DFT results

| crystal | symmetry | system | method | substitution energy E_sub [eV] |
|---|---|---|---|---|
| rhombohedral GeSb2Te4 (GST124) | R3m | P atom occupying a Te lattice site (P_Te) (next to 3 Sb), 1-in-16 replacement | DFT-PBE | 0.66 |
| monoclinic SnGe2Sb2Te6 | Cm | Ga atom occupying a Ge lattice site (Ga_Ge) (site 1 of 2), 1-in-6 replacement | r²SCAN+rVV10 | -0.40 |